First-principles data

r2SCAN meta-GGA gives migration of the Be interstitial in rhombohedral perovskite lanthanum aluminate (path: the lowest for long-range travel, charge +2) (remark: rough, as the host's stress is far from linear; a rival form or path lies close; it may have changed its form; not checked against measurements) a migration barrier at +1% strain under uniaxial stress along [100] in the most favourable orientation of 1.038 eV.